Relaxed structures from a DFT study of Si on Ga's site at the Ga core of the 90° Shockley partial in GaSb (F-43m)

They can include metastable forms and reference structures, such as a clean host or a free molecule. Learned potentials proposed many of the starting structures, and made any amorphous part.

The defect in the dipole's cell (Ga287Sb288Si, charge +1), relaxed in r2SCAN:
576
Lattice="21.2393 -21.3152 0.0118 23.7565 21.3152 -0.032 0 0 17.3492" pbc="T T T"
Sb 22.12 -18.206 0.012
Ga 24.595 -17.308 0.01
Sb 24.487 -14.652 0.007
Sb 16.975 -14.638 0.009
Ga 19.484 -13.749 0.012
Ga 26.953 -13.719 0
Sb 11.881 -11.099 0.02
Sb 19.444 -11.085 0.009
Sb 26.92 -11.078 -0.002
Ga 21.954 -10.207 0.005
Sb 29.427 -7.567 -0.006
Sb 21.986 -7.547 0.006
Ga 16.981 -6.656 0.001
Ga 24.493 -6.658 0.002
Ga 31.918 -6.706 0.016
Ga 9.303 -6.627 0.015
Sb 31.966 -4.055 0.015
Sb 9.203 -3.962 0.016
Sb 17.109 -3.99 0.001
Sb 24.612 -3.997 0.002
Ga 4.146 -3.104 0.017
Ga 19.662 -3.113 0.001
Ga 27.123 -3.098 -0.006
Sb 20.028 -0.465 0.003
Ga 1.227 0.45 0.034
Sb 22.863 3.107 -0.002
Sb 38.352 3.062 0.004
Sb 15.512 3.226 0.015
Ga 18.022 4.038 0.006
Ga 25.388 4.015 -0.004
Ga 40.848 4.017 -0.011
Sb 33.099 6.603 0.023
Sb 18.055 6.675 0.006
Sb 25.503 6.671 -0.002
Ga 28.026 7.55 0.002
Ga 35.629 7.52 -0.007
Ga 20.547 7.555 -0.002
Sb 13.126 10.182 -0.017
Sb 20.57 10.203 0.002
Sb 28.064 10.213 -0.002
Ga 15.609 11.046 0.025
Ga 23.058 11.104 -0.008
Ga 30.581 11.097 0.011
Sb 23.021 13.76 -0.01
Sb 30.554 13.766 -0.005
Ga 18.054 14.573 -0.015
Ga 25.513 14.654 -0.013
Sb 25.407 17.312 -0.02
Ga 20.403 18.182 -0.017
Sb 3.77 -0.449 0.099
Ga 8.63 0.441 0.08
Ga 33.076 3.909 0.069
Sb 15.583 13.682 0.067
Ga 34.466 -3.263 0.189
Si 15.009 0.7 0.336
Sb 34.986 -0.684 0.695
Ga 12.678 0.661 1.318
Sb 37.624 -0.658 1.918
Sb 13.211 -3.874 1.994
Sb 11.888 3.149 2.005
Sb 30.626 -11.1 2.143
Ga 13.17 -6.565 2.091
Ga 15.827 -3.051 2.122
Sb 31.104 -0.5 2.122
Ga 26.284 0.462 2.093
Ga 42.512 0.472 2.139
Ga 7.028 4.056 2.121
Ga 9.413 7.589 2.094
Sb 21.652 17.288 2.149
Ga 24.121 18.194 2.147
Sb 18.389 -18.192 2.178
Ga 20.878 -17.292 2.181
Sb 20.752 -14.639 2.177
Sb 28.187 -14.622 2.152
Ga 15.659 -13.797 2.179
Ga 23.245 -13.755 2.173
Sb 15.652 -11.108 2.171
Sb 23.201 -11.1 2.17
Ga 33.126 -10.29 2.16
Ga 10.622 -10.168 2.192
Ga 18.175 -10.209 2.181
Ga 25.69 -10.204 2.171
Sb 33.114 -7.665 2.165
Sb 25.715 -7.553 2.169
Sb 10.631 -7.47 2.179
Sb 18.213 -7.534 2.187
Ga 20.742 -6.661 2.177
Ga 28.209 -6.675 2.161
Sb 5.453 -3.969 2.195
Sb 20.868 -3.997 2.185
Sb 28.303 -4.019 2.163
Ga 38.004 -3.273 2.168
Ga 30.797 -3.158 2.187
Ga 23.396 -3.095 2.168
Ga 7.959 -3.023 2.228
Sb 16.407 -0.404 2.224
Sb 23.733 -0.445 2.152
Ga 5.084 0.458 2.245
Ga 18.924 0.472 2.185
Sb 4.595 3.1 2.168
Sb 19.166 3.117 2.185
Sb 26.641 3.107 2.153
Ga 36.936 3.858 2.167
Ga 21.665 4.012 2.171
Ga 29.212 3.968 2.161
Ga 14.285 4.148 2.166
Sb 29.297 6.642 2.162
Sb 36.886 6.568 2.155
Sb 21.767 6.663 2.168
Sb 14.358 6.756 2.164
Ga 31.843 7.504 2.205
Ga 16.851 7.563 2.178
Ga 24.267 7.567 2.166
Sb 16.855 10.193 2.188
Sb 24.305 10.224 2.165
Sb 31.868 10.199 2.178
Ga 19.332 11.087 2.171
Ga 26.811 11.117 2.164
Sb 19.291 13.732 2.169
Sb 26.787 13.779 2.16
Ga 21.764 14.635 2.16
Ga 29.295 14.682 2.166
Sb 23.774 20.853 2.158
Ga 35.587 -6.817 2.277
Sb 34.289 3.008 2.292
Sb 35.56 -4.186 2.377
Sb 7.68 -0.359 2.404
Ga 33.55 0.443 2.612
Sb 12.688 -0.386 3.851
Ga 12.074 -2.986 4.221
Sb 41.228 -0.465 4.244
Ga 29.873 0.447 4.242
Ga 38.653 0.451 4.201
Ga 10.674 4.097 4.226
Sb 10.658 6.726 4.241
Sb 22.128 -18.202 4.349
Ga 24.603 -17.303 4.349
Sb 16.971 -14.651 4.342
Sb 24.48 -14.655 4.342
Ga 19.482 -13.76 4.343
Ga 26.957 -13.766 4.335
Sb 19.447 -11.098 4.342
Sb 26.906 -11.122 4.335
Ga 29.387 -10.254 4.318
Ga 14.394 -10.162 4.328
Ga 21.956 -10.215 4.339
Sb 21.989 -7.556 4.339
Sb 29.381 -7.622 4.329
Sb 14.409 -7.465 4.301
Ga 31.881 -6.852 4.333
Ga 24.491 -6.658 4.336
Ga 16.95 -6.595 4.342
Sb 31.88 -4.236 4.331
Sb 24.609 -4.002 4.332
Ga 19.619 -3.084 4.345
Ga 27.114 -3.108 4.328
Sb 3.76 -0.457 4.349
Sb 27.384 -0.454 4.304
Ga 1.25 0.46 4.326
Sb 15.448 3.114 4.296
Sb 22.874 3.107 4.336
Sb 38.32 3.095 4.319
Sb 8.207 3.223 4.32
Ga 17.936 3.998 4.346
Ga 25.401 4.009 4.324
Ga 40.844 4.004 4.306
Sb 18.04 6.647 4.346
Sb 25.517 6.673 4.328
Ga 20.53 7.538 4.337
Ga 35.631 7.506 4.335
Ga 13.128 7.592 4.336
Ga 28.041 7.563 4.326
Sb 13.12 10.215 4.338
Sb 20.562 10.188 4.334
Sb 28.089 10.236 4.327
Ga 23.048 11.095 4.334
Ga 30.612 11.144 4.336
Sb 23.012 13.75 4.33
Sb 30.62 13.833 4.327
Ga 18.054 14.594 4.347
Ga 25.502 14.642 4.326
Sb 25.385 17.297 4.318
Ga 20.41 18.199 4.313
Sb 11.882 -11.108 4.354
Ga 9.387 -6.501 4.357
Sb 39.217 -4.074 4.362
Sb 17.037 -3.911 4.353
Sb 9.409 -3.789 4.357
Ga 4.113 -3.116 4.35
Sb 19.975 -0.437 4.416
Ga 15.144 0.456 4.402
Ga 22.533 0.459 4.351
Sb 30.437 3.062 4.358
Sb 33.093 6.593 4.406
Ga 15.619 11.03 4.367
Sb 15.603 13.656 4.407
Ga 34.289 -3.291 4.543
Ga 33.059 3.897 4.467
Ga 8.781 0.654 4.679
Sb 33.801 -0.696 5.068
Ga 11.068 0.652 5.67
Sb 31.149 -0.674 6.262
Sb 37.667 -0.506 6.433
Ga 42.493 0.456 6.418
Sb 11.825 3.132 6.369
Ga 9.429 7.568 6.434
Sb 18.362 -18.204 6.512
Ga 20.858 -17.306 6.516
Sb 20.739 -14.648 6.517
Sb 28.189 -14.614 6.517
Ga 23.235 -13.767 6.514
Ga 15.706 -13.743 6.51
Sb 15.675 -11.071 6.493
Sb 23.189 -11.11 6.512
Sb 30.632 -11.11 6.482
Ga 33.118 -10.257 6.519
Ga 10.623 -10.17 6.521
Ga 18.193 -10.187 6.504
Ga 25.679 -10.22 6.502
Sb 25.696 -7.571 6.507
Sb 33.11 -7.631 6.529
Sb 10.633 -7.473 6.521
Sb 18.223 -7.52 6.497
Ga 20.751 -6.655 6.504
Ga 28.189 -6.712 6.501
Ga 13.166 -6.555 6.49
Sb 28.252 -4.069 6.504
Sb 5.428 -4.005 6.508
Sb 20.874 -3.996 6.501
Sb 13.214 -3.861 6.479
Ga 30.742 -3.275 6.48
Ga 37.963 -3.171 6.509
Ga 7.921 -3.051 6.506
Ga 23.402 -3.098 6.501
Sb 23.742 -0.45 6.511
Ga 26.254 0.479 6.491
Sb 4.596 3.114 6.507
Sb 19.133 3.095 6.513
Sb 26.619 3.121 6.504
Ga 14.302 4.012 6.478
Ga 21.643 3.993 6.501
Ga 29.17 4.006 6.496
Ga 37.043 3.988 6.526
Ga 7.042 4.067 6.517
Sb 14.332 6.657 6.487
Sb 21.761 6.652 6.504
Sb 29.281 6.669 6.505
Sb 36.952 6.657 6.502
Ga 16.818 7.53 6.514
Ga 24.264 7.55 6.497
Ga 31.819 7.544 6.541
Sb 16.844 10.169 6.534
Sb 24.302 10.208 6.499
Sb 31.86 10.225 6.514
Ga 19.327 11.06 6.504
Ga 26.808 11.097 6.497
Sb 19.3 13.704 6.5
Sb 26.775 13.758 6.492
Ga 21.763 14.644 6.496
Ga 29.28 14.652 6.49
Sb 21.657 17.301 6.488
Ga 24.128 18.207 6.486
Sb 23.802 20.869 6.462
Ga 35.596 -6.805 6.58
Sb 35.567 -4.175 6.649
Ga 15.805 -3.004 6.557
Sb 7.336 -0.435 6.608
Ga 4.855 0.453 6.555
Ga 18.679 0.457 6.584
Sb 34.522 3.061 6.636
Sb 16.08 -0.346 6.738
Ga 35.24 0.488 6.946
Sb 11.076 -0.416 8.183
Ga 11.706 -3.007 8.548
Ga 30.134 0.45 8.543
Sb 14.443 -7.515 8.637
Sb 27.544 -0.456 8.594
Sb 41.389 -0.467 8.626
Ga 38.905 0.435 8.553
Sb 30.473 3.091 8.636
Ga 10.682 4.086 8.552
Sb 10.649 6.711 8.603
Sb 22.121 -18.206 8.685
Ga 24.595 -17.308 8.683
Sb 24.489 -14.652 8.681
Sb 16.975 -14.636 8.684
Ga 19.482 -13.742 8.687
Ga 26.955 -13.72 8.674
Sb 11.881 -11.097 8.694
Sb 19.44 -11.077 8.683
Sb 26.921 -11.079 8.673
Ga 14.404 -10.194 8.666
Ga 21.952 -10.203 8.68
Ga 29.413 -10.213 8.651
Sb 29.427 -7.568 8.668
Sb 21.98 -7.542 8.681
Ga 24.489 -6.654 8.676
Ga 31.92 -6.709 8.692
Ga 9.302 -6.624 8.69
Ga 16.979 -6.642 8.676
Sb 31.967 -4.058 8.69
Sb 39.208 -4.102 8.654
Sb 9.21 -3.959 8.69
Sb 17.101 -3.979 8.673
Sb 24.605 -3.993 8.677
Ga 4.147 -3.103 8.691
Ga 19.652 -3.106 8.676
Ga 27.117 -3.098 8.668
Sb 20.008 -0.46 8.679
Ga 8.606 0.431 8.742
Ga 1.229 0.451 8.708
Ga 22.522 0.46 8.66
Sb 8.267 3.106 8.655
Sb 22.857 3.105 8.674
Sb 38.353 3.062 8.679
Sb 15.525 3.235 8.679
Ga 33.075 3.91 8.744
Ga 25.382 4.013 8.672
Ga 40.849 4.018 8.664
Ga 18 4.063 8.678
Sb 33.098 6.603 8.697
Sb 18.07 6.692 8.681
Sb 25.502 6.669 8.673
Ga 28.024 7.549 8.677
Ga 35.629 7.522 8.668
Ga 13.13 7.558 8.65
Ga 20.554 7.57 8.673
Sb 13.125 10.183 8.658
Sb 20.576 10.214 8.677
Sb 28.063 10.212 8.673
Ga 15.609 11.047 8.701
Ga 23.063 11.111 8.667
Ga 30.581 11.097 8.686
Sb 15.584 13.682 8.742
Sb 23.024 13.765 8.664
Sb 30.554 13.766 8.669
Ga 18.055 14.574 8.66
Ga 25.515 14.657 8.662
Sb 25.409 17.314 8.655
Ga 20.404 18.183 8.658
Sb 3.772 -0.448 8.771
Ga 34.467 -3.265 8.863
Ga 14.953 0.679 9.024
Sb 34.986 -0.685 9.37
Ga 12.658 0.662 9.997
Sb 37.625 -0.658 10.593
Sb 13.223 -3.863 10.673
Sb 11.877 3.15 10.69
Sb 20.752 -14.637 10.849
Sb 28.189 -14.624 10.826
Ga 23.246 -13.755 10.846
Sb 15.651 -11.105 10.844
Sb 23.201 -11.099 10.843
Sb 30.627 -11.101 10.817
Ga 33.128 -10.294 10.838
Ga 25.69 -10.204 10.844
Sb 33.115 -7.668 10.842
Sb 25.714 -7.552 10.842
Ga 28.209 -6.676 10.834
Ga 13.17 -6.553 10.766
Sb 28.301 -4.019 10.835
Ga 38.004 -3.273 10.843
Ga 23.389 -3.093 10.844
Ga 15.847 -3.043 10.82
Sb 31.103 -0.501 10.794
Sb 23.723 -0.443 10.828
Ga 26.277 0.462 10.769
Ga 42.516 0.472 10.815
Sb 4.594 3.1 10.841
Sb 19.153 3.105 10.847
Sb 26.638 3.107 10.827
Ga 36.937 3.859 10.841
Ga 21.65 4.006 10.845
Ga 29.21 3.968 10.835
Ga 7.027 4.054 10.791
Ga 14.281 4.151 10.802
Sb 29.297 6.642 10.837
Sb 36.886 6.568 10.83
Sb 21.766 6.66 10.841
Sb 14.353 6.758 10.844
Ga 9.415 7.588 10.766
Ga 16.847 7.564 10.848
Ga 24.264 7.565 10.841
Sb 24.305 10.223 10.84
Ga 19.332 11.089 10.845
Ga 26.81 11.117 10.839
Sb 19.291 13.734 10.844
Sb 26.787 13.779 10.834
Ga 21.765 14.637 10.835
Ga 29.294 14.682 10.84
Sb 21.654 17.289 10.824
Ga 24.122 18.195 10.822
Sb 23.779 20.854 10.835
Sb 18.391 -18.192 10.853
Ga 20.88 -17.291 10.855
Ga 15.659 -13.795 10.853
Ga 10.622 -10.165 10.867
Ga 18.173 -10.2 10.857
Sb 10.633 -7.467 10.853
Sb 18.206 -7.523 10.866
Ga 20.737 -6.656 10.854
Sb 5.454 -3.969 10.868
Sb 20.859 -3.991 10.861
Ga 30.796 -3.159 10.86
Ga 7.96 -3.024 10.901
Sb 16.411 -0.43 10.941
Ga 5.084 0.457 10.92
Ga 18.901 0.452 10.878
Ga 31.842 7.504 10.88
Sb 16.856 10.194 10.864
Sb 31.868 10.199 10.852
Ga 35.588 -6.818 10.952
Sb 34.289 3.008 10.966
Sb 35.561 -4.187 11.052
Sb 7.676 -0.361 11.078
Ga 33.549 0.442 11.284
Sb 12.657 -0.385 12.531
Ga 12.069 -2.982 12.893
Sb 41.228 -0.465 12.919
Ga 29.873 0.447 12.914
Ga 38.654 0.451 12.875
Sb 15.44 3.109 12.947
Ga 10.665 4.108 12.882
Sb 10.654 6.734 12.921
Sb 22.13 -18.202 13.023
Ga 24.605 -17.305 13.024
Sb 16.971 -14.651 13.016
Sb 24.481 -14.656 13.016
Ga 19.482 -13.76 13.017
Ga 26.958 -13.767 13.008
Sb 11.882 -11.109 13.027
Sb 19.447 -11.098 13.015
Sb 26.906 -11.122 13.008
Ga 29.387 -10.254 12.992
Ga 14.394 -10.162 13.003
Ga 21.956 -10.216 13.013
Sb 21.988 -7.556 13.012
Sb 29.38 -7.623 13.003
Sb 14.409 -7.467 12.974
Ga 31.88 -6.852 13.008
Ga 24.491 -6.659 13.009
Ga 16.95 -6.596 13.036
Ga 9.385 -6.503 13.03
Sb 31.88 -4.236 13.004
Sb 39.218 -4.074 13.037
Sb 24.609 -4.002 13.005
Sb 9.408 -3.792 13.031
Ga 4.114 -3.116 13.024
Ga 19.615 -3.085 13.029
Ga 27.114 -3.109 13.001
Sb 3.768 -0.456 13.03
Sb 27.385 -0.455 12.976
Ga 1.256 0.46 13.004
Ga 22.539 0.458 13.038
Sb 22.873 3.107 13.007
Sb 30.437 3.062 13.031
Sb 38.321 3.095 12.994
Sb 8.201 3.225 12.994
Ga 17.927 3.993 13.003
Ga 25.401 4.009 12.999
Ga 40.845 4.004 12.981
Sb 18.038 6.643 13.014
Sb 25.517 6.673 13.002
Ga 20.528 7.536 13.007
Ga 35.631 7.506 13.009
Ga 13.129 7.586 13.016
Ga 28.041 7.563 13.001
Sb 13.121 10.21 13.02
Sb 20.561 10.186 13.008
Sb 28.088 10.235 13.001
Ga 15.619 11.029 13.042
Ga 23.047 11.095 13.008
Ga 30.611 11.143 13.011
Sb 23.012 13.75 13.004
Sb 30.619 13.832 13.001
Ga 18.054 14.594 13.022
Ga 25.502 14.643 13
Sb 25.386 17.298 12.992
Ga 20.41 18.199 12.988
Sb 17.033 -3.914 13.052
Sb 19.982 -0.439 13.1
Ga 15.119 0.453 13.072
Ga 33.059 3.896 13.141
Sb 33.093 6.592 13.08
Sb 15.603 13.655 13.083
Ga 34.289 -3.291 13.217
Ga 8.774 0.658 13.355
Sb 33.8 -0.697 13.741
Ga 11.059 0.651 14.343
Sb 31.15 -0.673 14.935
Sb 11.801 3.135 15.035
Sb 37.666 -0.506 15.107
Ga 42.493 0.456 15.093
Ga 14.281 3.984 15.123
Ga 9.425 7.574 15.11
Sb 23.802 20.868 15.136
Sb 18.362 -18.205 15.187
Ga 20.859 -17.307 15.19
Sb 20.74 -14.65 15.19
Sb 28.187 -14.613 15.193
Ga 23.236 -13.768 15.187
Ga 15.706 -13.745 15.184
Sb 15.675 -11.074 15.167
Sb 23.19 -11.112 15.185
Sb 30.631 -11.106 15.158
Ga 33.117 -10.255 15.195
Ga 10.623 -10.174 15.196
Ga 18.195 -10.197 15.182
Ga 25.679 -10.221 15.175
Sb 25.697 -7.572 15.179
Sb 33.109 -7.629 15.204
Sb 10.63 -7.477 15.195
Sb 18.23 -7.533 15.177
Ga 20.755 -6.66 15.181
Ga 28.19 -6.713 15.174
Ga 13.165 -6.568 15.164
Sb 28.253 -4.07 15.177
Sb 5.427 -4.004 15.183
Sb 20.881 -4.002 15.175
Sb 13.196 -3.874 15.154
Ga 30.743 -3.274 15.154
Ga 37.962 -3.171 15.184
Ga 7.92 -3.052 15.179
Ga 23.409 -3.101 15.177
Sb 23.758 -0.454 15.188
Ga 4.865 0.453 15.24
Ga 26.266 0.479 15.167
Sb 4.597 3.113 15.185
Sb 19.137 3.104 15.174
Sb 26.622 3.122 15.178
Ga 21.653 3.997 15.173
Ga 29.172 4.006 15.17
Ga 37.042 3.988 15.2
Ga 7.041 4.068 15.192
Sb 14.334 6.637 15.171
Sb 21.76 6.654 15.176
Sb 29.282 6.669 15.179
Sb 36.952 6.656 15.176
Ga 16.816 7.522 15.184
Ga 31.82 7.543 15.215
Ga 24.265 7.551 15.172
Sb 16.842 10.163 15.208
Sb 24.302 10.209 15.173
Sb 31.859 10.224 15.189
Ga 19.325 11.056 15.178
Ga 26.808 11.097 15.171
Sb 19.298 13.701 15.175
Sb 26.775 13.759 15.166
Ga 21.762 14.641 15.171
Ga 29.28 14.652 15.164
Sb 21.656 17.3 15.162
Ga 24.127 18.206 15.161
Ga 35.595 -6.804 15.255
Sb 35.567 -4.174 15.323
Ga 15.778 -3.026 15.261
Sb 7.35 -0.434 15.298
Ga 18.706 0.473 15.273
Sb 34.522 3.061 15.31
Sb 16.07 -0.336 15.438
Ga 35.239 0.488 15.619
Sb 11.108 -0.417 16.854
Ga 11.699 -3.018 17.224
Ga 30.14 0.45 17.218
Ga 38.904 0.434 17.227
Ga 10.682 4.094 17.222
Ga 14.406 -10.201 17.341
Ga 29.411 -10.211 17.327
Sb 14.443 -7.522 17.311
Sb 39.207 -4.102 17.329
Sb 27.553 -0.458 17.27
Sb 41.387 -0.468 17.299
Ga 22.542 0.462 17.332
Sb 8.27 3.112 17.333
Sb 30.475 3.091 17.311
Sb 10.646 6.717 17.28
Ga 13.129 7.557 17.323
